When the reactant complex of the gas-phase protolysis Ir(Me-amd)(CO)2 + HI → IrI(CO)2 + HMe-amd (singlet; HMe-amd: N,N'-dimethylacetamidine, Me-amd: N,N'-dimethylacetamidinate) is calculated with ωB97X-D3(BJ), the entropy relative to the separated reactants at 298 K and 1 bar is -151.8 J/(mol K), the length of the additional Ir-H bond between the two reactants is 1.86 Å, the order of the additional iridium-hydrogen bond between the two reacting species from Mayer analysis is 0.33 and the sum of Hirshfeld charges on the atoms of the first reactant is 0.19 e.

We ran RPBE//rev-vdW-DF2 on the reaction Co(acac)3* → Co(CH3C(O)CHC(CH2)O)(acac)2* + H* on Co/Si-terminated CoSi(100) precovered with 2.6 CH3 per nm² (1.56 nm² cell, acac: acetylacetonate) (remark: any barrier to entering the layer is left out) and found that its transition-state level on the energy profile, with the gas-phase reactant as zero is 2.41 eV.

When an F atom (bonded to Mo; F-Mo 1.83 Å; one of 2 alike) of intact adsorbed MoF6 on hydroxylated (001) surface of anatase TiO₂ with 4.7 terminal OH groups per nm² (0.78 nm⁻² coverage) is calculated with PBEsol ΔSCF on r2SCAN+rVV10 geometries (remark: its lab check passed, but had no case like this; the real surface's full reconstruction is left out; at best metastable, as a reacted form is lower), the F 1s BE (vs. E_vac of the adsorbate-free surface, one-point calibration to experiment) is 690.93 eV.

We ran DFT (r2SCAN) on K solute in cubic AlNi (Pm3̄m) (chemical potentials bounded by the elemental phases or spontaneous vacancy formation, competing compounds not considered) (remark: this method missed its lab check; may not be converged with the cell's size; this route is in doubt) and found that its activation energy for Ni-vacancy-mediated diffusion at equilibrium under Ni-rich conditions, referenced to the most stable site is 5.63 eV and its equilibrium activation energy Q for diffusion via Ni vacancies in the Al-rich limit, measured from its lowest-energy site is 2.59 eV.

When the etch step *RuO + *F → RuOF(g) (the Ru is an adatom, and takes F from the terrace) on Ru(101̄0) with a terrace F density of 1.1 per nm² (0.92 nm² surface cell) is calculated with RPBE//r2SCAN+rVV10 (remark: not checked against measurements; its electronic state is in doubt; r2SCAN+rVV10's magnetism here may be an artefact; the open-shell product is less sure), the max_(i<j) (Ej − Ei) along the reaction path, including desorption is 4.69 eV.

We ran optB86b-vdW on r2SCAN geometries on Zn solute in hexagonal MoP (P6̄m2) (chemical potentials bounded by the elemental phases or spontaneous vacancy formation, competing compounds not considered) (remark: the same calculation in r2SCAN missed its lab check; this route is in doubt) and found that its activation energy for Mo-vacancy-mediated diffusion at equilibrium under Mo-rich conditions, referenced to the most stable site is 7.87 eV and its equilibrium activation energy Q for diffusion via Mo vacancies in the P-rich limit, measured from its lowest-energy site is 4.45 eV.

When the reaction H2* → 2 H* on Si-terminated MnP-type RhSi(011) (axes b < a < c) precovered with 8.8 Cl per nm² (surface cell area 1.58 nm²) is calculated with r2SCAN+rVV10//rev-vdW-DF2 (remark: the same calculation in rev-vdW-DF2 missed its lab check on clean surfaces' barriers; it binds differently on the clean surface), the TS energy shift, covered minus clean surface, gas-referenced is -0.30 eV.

We ran rev-vdW-DF2 on the bond-breaking step that turns adsorbed RuH₂(PF₃) into adsorbed RuH(PF₃) plus hydrogen adatom on Al/Ru-terminated RuAl(110) and found that its ruthenium-hydrogen distance in the activated complex (bond being broken) is 2.30 Å, its magnitude of the TS imaginary frequency with the slab atoms held fixed is 436 cm^-1, its net Bader charge of the adsorbate at the transition state is -0.77 e and its ZPVE correction to the forward barrier height is -0.05 eV.

We ran r2SCAN+rVV10 on Mg-Sn co-doped wurtzite GaN with 12.5% Mg and 12.5% Sn on the cation sites (zero stress, single Ga₃₆Mg₆Sn₆N₄₈ SQS, monodomain state) (remark: not checked against measurements) and found that its stress-form piezoelectric constant (e33) is 1.05 C/m2, its stress-form piezoelectric constant (e31) is -0.50 C/m2, its stress-form piezoelectric constant (e15) is -0.34 C/m2 and its e31,f is -0.81 C/m2.

We ran DFT (r2SCAN) on an O atom (bonded to 2 In and 2 Zn; 2.65 Å from the defect) at an O vacancy with one H 3.4 Å away (charge -1; as H on metal; the missing O was bonded to 3 In and 1 Zn; the metals nearest to the vacant site are Zn at 1.6 Å, In at 1.9 Å, In at 1.9 Å, In at 2.8 Å and In at 3.4 Å) in amorphous In-Zn oxide (In:Zn = 1:1) (remark: not checked against measurements; a learned potential made the glass; it may ionize in a larger cell; metals trap two of the electrons, and in HSE06 such forms are almost never as stable as charge +1; without the cell's charged background, about 0.2 eV higher per unit of positive charge; with the core hole its sign may differ) and found that its initial-state O 1s core-level binding energy shift relative to the O average in the defect-free film is 0.05 eV and its change in the atom's initial-state O 1s binding energy on introducing the defect is -0.04 eV.

When a Te dopant on an As site in tetragonal ordered AlSb₀.₅As₀.₅ (P4̄m2) (alloy with ordered site occupancies) is calculated with DD-RSH-CAM, the dNN(Te–Al) at q = +1 is 2.72 Å and the off-center distance of the Te dopant, charge state +1 is 0.00 Å.

When an ordered monolayer of the carboxylic acid C12H24O3 (R-COOH → RCOO* + ½ H2, R = 11-hydroxyundecyl) on (111) face of bare nickel (grafting density 4.81 molecules/nm², 1 per simulation cell) is calculated with BEEF-vdW on rev-vdW-DF2 geometries (remark: not checked against measurements; uncertain by about 0.2 μB), the coating-induced spin moment change of the ferromagnetic slab is 0.2 μB per molecule.

We ran transition-state theory on r2SCAN+rVV10 on the etch step *NH + HF(g) → F (on 1 Ga) + *NH-H (HF splitting its H-F bond) on OH- and H-covered (101̄0) face of GaN (one OH on each topmost gallium, one H on each topmost nitrogen) (0.99 nm² surface cell) (remark: not checked against measurements) and found that its log₁₀[r(1 Torr, 250 °C)/s⁻¹] for reaction from the gas phase (r per free site) is -6.1, its log₁₀[r(1 Torr, 600 °C)/s⁻¹] for reaction from the gas phase (r per free site) is -2.7, its log base 10 of the per-second reaction rate constant of the adsorbed species at 25 °C is -16.4, its log base 10 of the per-second reaction rate constant of the adsorbed species at 250 °C is -3.9 and its log base 10 of the per-second reaction rate constant of the adsorbed species at 600 °C is 2.7.

We ran optB88-vdW//rev-vdW-DF2 on AlCl3F adsorbed on Al-terminated D023-ZrAl3(110) (remark: the same calculation in rev-vdW-DF2 missed its lab check; some starts fell apart, so it may be short-lived) and found that its E_f (vs. Al(s), HCl(g), HF(g), H₂(g)) is -7.29 eV.

We ran hybrid DFT (HSE06) on one added water molecule (whole or as two hydroxyls) in amorphous In-Ga oxide (In:Ga = 1:5) (remark: a learned potential made the glass; not checked against measurements, and a related check on crystals missed) and found that its σ over void-adjacent sites of E(2 OH) − E(molecule) is 0.26 eV.

When a surface N atom (bonded to 4 Al; 0.1 Å below the adsorbate-free surface's top heavy atom) beside the adsorbed product of the step TiCl4 → TiCl3* + Cl* on AlN(101̄0) (clean surface) (1.08 nm⁻² coverage) is calculated with r2SCAN+rVV10 (remark: the product may have lower forms), the length of the shortest nitrogen–aluminum bond is 1.88 Å and the longest N–Al bond length is 1.91 Å.